Calculated properties

[r2SCAN+rVV10] bare (110) face of GaAs, surface Ga atom (bonded to 2 As, and to 2 O of the adsorbate; 0.3 Å below the adsorbate-free surface's top heavy atom) beside intact adsorbed RuO4, surface coverage 0.74 nm⁻² (remark: partly dissociated, with a bond stretched by over 18%; a bond of the surface opens): length of the shortest gallium–arsenic bond = 2.40 Å, max. Ga-As bond distance = 2.42 Å, shortest Ga–O bond length to the adsorbate = 1.89 Å, longest Ga–O(ads) bond length = 1.96 Å
[r2SCAN+rVV10] bare In0.5Ga0.5As(110), surface Ga atom (bonded to 3 As, and to C of the adsorbate; 0.2 Å below the adsorbate-free surface's top heavy atom) beside reacted GaMe3 (split into C2H6Ga (on As) and CH3 (on Ga)), coverage 0.69 per nm² (remark: the alloy is an ordered stand-in; other products may be lower): length of the shortest gallium–arsenic bond = 2.46 Å, max. Ga-As bond distance = 2.57 Å, length of the Ga-C bond to the adsorbed species = 1.97 Å